{"formula": "monoclinic Zr2Si2SO7", "sg": "No. 8", "xc": "MACE-MPA-0 (machine-learned potential)", "mean atomic volume [Å3/atom]": 12.7}
{"formula": "orthorhombic MgZnSnSe4", "sg": "No. 39", "xc": "PET-MAD-S 1.6 (machine-learned potential)", "mean atomic volume [Å3/atom]": 27.2}